Task: estimate the LDA result for InGaAl2P4 in I-4.
Answer: energy of mixing from InAlP2 and GaAlP2 in the I-42d structure 6.769 meV/atom